formula, symmetry, theory, result
monoclinic Cs2 K2 Na4 Se1 Te3, Pm, HSE06, ρ_calc 3.386 g/cc; nearest-neighbor distance averaged over all atoms 3.256 Å; lattice parameter a 9.851 Å; unit-cell edge length b 5.102 Å; c-axis lattice parameter 9.880 Å; angle β between the conventional lattice vectors a and c 117.5 deg
orthorhombic Ba3 Bi2 Li1 Na2 Sb1, Amm2, PBEsol, ρ_calc 5.400 g/cc; nearest-neighbor distance averaged over all atoms 3.283 Å; lattice parameter a 5.047 Å; unit-cell edge length b 14.78 Å; c-axis lattice parameter 8.281 Å; mean bond length at the Na site for 12-fold coordination 3.638 Å